Simulation summary

S_As at the As core of the vacancy-type Frank partial dislocation in gallium arsenide (space group F$\bar{4}$3m) (b = 1/3⟨111⟩, line direction ⟨110⟩, stacking fault on (111), lowest-energy core structure found, one defect per 16.0 Å of dislocation line) was studied in DFT-r2SCAN, where its nearest-neighbor distance of S in bulk, q = +1 equals 2.49 Å and its net charge on the sulfur atom from Löwdin population analysis, for the bulk defect with total charge +1 equals -0.10 e.